According to r²SCAN, a vacancy of Si in α-quartz SiO2 (space group P3221) (charge -4, atom: O with 1 Si at 1.54 Å, 1.7 Å from the defect) has a ground-state q_Bader(O) of -1.55 e and a change in O Bader charge relative to the perfect crystal of 0.07 e.
According to r2SCAN on r2SCAN+rVV10 geometries, a surface O atom (bonded to 3 Mo, and to Ru of the adsorbate; 0.1 Å above the adsorbate-free surface's top heavy atom) beside reacted (benzene)(1,3-cyclohexadiene)ruthenium (split into C6H8Ru (on Mo and O) and C6H6 (with no bond to the surface)) on half-monolayer (2×1) phase of O in triply coordinated sites on Mo(110) (coverage 0.89 × 10¹⁴ cm⁻²) (remark: other products may be lower) has a Bader atomic charge q(O) in the electronic ground state of -1.09 e and an atoms-in-molecules (AIM) charge on O with the core vacancy present and its charge counted of -0.76 e.
According to r2SCAN on r2SCAN+rVV10 geometries, an O atom (bonded to H and C, and to Al of the surface) of intact adsorbed iPrOH on bare, unpassivated (0001) surface of the α polymorph of Al₂O₃ (coverage 0.73 × 10¹⁴ cm⁻²) has a Bader atomic charge q(O) in the electronic ground state of -1.27 e, an atoms-in-molecules (AIM) charge on O with the core vacancy present and its charge counted of -0.81 e and a core-hole-induced increase in the adsorbate's Bader electron count (overestimates CT) of 0.12.
According to r2SCAN on r2SCAN+rVV10 geometries, an O atom (bonded to C, and to 2 Hf of the surface) of intact adsorbed MeCHO on amorphous HfO2 with 6.7 OH per nm² (coverage 0.84 per nm²) (remark: one small patch, and a learned potential made the glass; a bond of the surface opens) has a Bader atomic charge q(O) in the electronic ground state of -1.26 e, an atoms-in-molecules (AIM) charge on O with the core vacancy present and its charge counted of -0.74 e and a core-hole-induced increase in the adsorbate's Bader electron count (overestimates CT) of 0.33.
At the r²SCAN level, S replacing O in bixbyite indium(III) oxide (charge 0, atom: O with 4 In at 2.15 to 2.23 Å, 2.9 Å from the defect) shows a ground-state q_Bader(O) of -1.28 e and a change in O Bader charge relative to the perfect crystal of 0.01 e.
According to r²SCAN, N replacing O adjacent to H in an interstitial position in monoclinic zirconium dioxide (space group P2₁/c) (net charge 0, at the O lattice position having 3 Zr atoms 2.05 to 2.16 Å away) has a Bader charge of one O atom 2.9 Å from the defect center of -1.36 e, a Bader charge of one O atom 3.0 Å from the defect center of -1.36 e, a q_Bader(Zr) averaged over 2 atoms 3.2 Å from the defect center of 2.66 e, a Bader charge of one O atom 3.3 Å from the defect center of -1.30 e, a Bader charge of one O atom 3.4 Å from the defect center of -1.30 e and a Bader charge of one O atom 3.5 Å from the defect center of -1.36 e.
According to r²SCAN, Si replacing Ga adjacent to the O self-interstitial in IGZO (InGaZnO₄) (space group P2/m) (Ga and Zn ordered in rows, charge -1, on the O site with 2 Ga at 1.89 to 1.90 Å and 2 Zn at 1.99 to 2.34 Å, atom: O with 1 Si at 1.66 Å and 2 Zn at 1.93 to 2.09 Å, part of the defect) has a ground-state q_Bader(O) of -1.48 e.
At the r²SCAN level, As replacing Ge adjacent to a Ge vacancy in rutile germania (charge -3, atom: O with 2 Ge at 1.75 to 1.76 Å, 2.0 Å from the defect) shows a ground-state q_Bader(O) of -1.27 e and a change in O Bader charge relative to the perfect crystal of 0.02 e.